Simulation summary

| crystal | symmetry | functional | remark | result |
|---|---|---|---|---|
| Dy2(SO3)2(SO4)·2H2O | C2/c | r2SCAN | 4f levels left out | energy above hull 29 meV/atom; density 4.19 g/cm³ |
| Zr12In3Bi | Pmmm | r2SCAN | - | field gradient Vzz (Bi) 2.32 ×10²¹ V/m²; field gradient's asymmetry (Bi) 0.59; quadrupole coupling size (Bi) 23.7 MHz; highest NQR line (Bi) 3.83 MHz |
| Ti4TaZn3 | P4/mmm | r2SCAN | - | formation energy -0.16 eV per atom |
| MgZn2-type TmRu2 | - | r2SCAN | - | nearest neighbours (Ru–Ru) 2.52 Å; nearest neighbours (Tm–Ru) 3.05 Å |